DFT results

1. TmAgTe2 [P63mc]: r2SCAN+rVV10 (remark: 4f moments left out) magnetic moment 0.00 μB/atom
2. Ca2P2Se6 [P21/c, no. 14]: r2SCAN+rVV10 G-modulus 20 GPa, Young's modulus 50 GPa